formula & system & functional & E$_{vac}$ − E$_F$ [eV] \\
\hline
BaMn$_2$P$_2$ & (101) surface slab, t ≈ 11 Å, outermost P atoms replaced with As & GGA-PBEsol & 4.08 \\